Calculated properties

When a struck Ga lattice atom in hexagonal GaN (gallium mononitride) (space group P63mc) (wurtzite, PKA bonded to 4 N, 192-atom supercell at 0 K, recoil direction [0.91 -0.22 -0.69 -1], 48° from the direction to a bonded neighbor, impact parameter 0.9 Å with the N atom 4.5 Å ahead) is calculated with r²SCAN molecular dynamics (remark: not checked against measurements), the displacement threshold energy Ed for creating a stable defect of any kind is 28.4 eV and the TDE for Frenkel pair production (PKA or any other atom) is 28.4 eV.

We ran r²SCAN molecular dynamics on a struck N lattice atom in BN (boron nitride) (hexagonal BN structure, bonded to 3 B, 192-atom cell at 0 K, at r2SCAN+rVV10's lattice, kicked about 3° off [-1010], 3° from pointing at a bonded neighbour, on a line that passes 0.1 Å from the B atom 1.4 Å ahead) (remark: not checked against measurements) and found that its displacement threshold energy Ed for creating a stable defect of any kind is 84.8 eV and its TDE for Frenkel pair production (PKA or any other atom) is 84.8 eV.